First-principles data

DFT-PBEsol run on CrMoPt₆ [P-6m2, no. 187] (remark: doubtful: two programs disagree under PBEsol) finished: density of states within about 0.2 eV of the Fermi level = 1.195 states/eV per atom